[ωB97X-D3(BJ)] gaseous CoMe(CO)3⁻, doublet, anion of: tricarbonyl(methyl)cobalt: zero-point energy = 1.574 eV
[ωB97X-D3(BJ)] gaseous WF2Cl4⁻, doublet, anion of: tetrachlorodifluorotungsten: zero-point energy = 0.261 eV, minimum harmonic frequency ω_min = 85 1/cm, highest harmonic vibrational frequency = 676 1/cm
[ωB97X-D3(BJ)] gaseous Hf(NEt2)2, name: bis(diethylamido)hafnium: zero-point energy = 7.595 eV
[ωB97X-D3(BJ)] gaseous TaMeCl2⁺, doublet, cation of: dichloro(methyl)tantalum: zero-point energy = 0.990 eV, minimum harmonic frequency ω_min = 73 1/cm, highest harmonic vibrational frequency = 3161 1/cm
[ωB97X-D3(BJ)] gaseous FeOF⁺, quintet, cation of: fluorooxoiron (remark: a ground state's spin is unsure): zero-point energy = 0.122 eV
[ωB97X-D3(BJ)] gaseous Ge(OH)3⁻, singlet, anion of: trihydroxogermanium: zero-point energy = 1.081 eV, minimum harmonic frequency ω_min = 171 1/cm, highest harmonic vibrational frequency = 3850 1/cm
[ωB97X-D3(BJ)] gaseous SH(OMe)⁻, doublet, anion of: hydrido(methoxo)sulfur: zero-point energy = 1.269 eV, minimum harmonic frequency ω_min = 70 1/cm, highest harmonic vibrational frequency = 2900 1/cm
[ωB97X-D3(BJ)] gaseous BCl(NH2)2⁺, doublet, cation of: diaminochloroborane: zero-point energy = 1.585 eV, minimum harmonic frequency ω_min = 284 1/cm, highest harmonic vibrational frequency = 3620 1/cm